First-principles data

## ThPb₂Ge₂O₈ in #12
r2SCAN+rVV10 results
formation energy: -2.23 eV/atom

## NbO₄Cl in #11
r2SCAN+rVV10 results
formation energy: -1.58 eV/atom